First-principles data

methylated amorphous SiO2 (a model of SiOCH), with 2.8 Si-CH3 and 1.4 OH per nm², pivalic acid adsorbed, 1.45 nm² cell, gas at 10 Pa; transition-state theory on HSE06-D3(BJ)//r2SCAN+rVV10 (remark: not checked against measurements; one patch of a glass that a learned potential made; the slab may have a lower form); log10(equilibrium coverage) of the molecularly adsorbed species at 250 °C, as a fraction of sites and with reactions neglected: -5.4
TaC [#225], under [100] uniaxial tensile stress; r²SCAN (remark: past the first instability in r2SCAN); transverse strain perpendicular to the loading direction and to [010] at 7.5% tensile strain: -1.0 %; transverse strain perpendicular to the loading direction and to [010] at 10% tensile strain: -1.3 %; transverse strain perpendicular to the loading direction and to [010] at 12.5% tensile strain: -1.6 %; transverse strain perpendicular to the loading direction and to [010] at 15% tensile strain: -1.9 %; transverse strain perpendicular to the loading direction and to [010] at 17.5% tensile strain: -2.2 %; transverse strain perpendicular to the loading direction and to [010] at 20% tensile strain: -2.4 %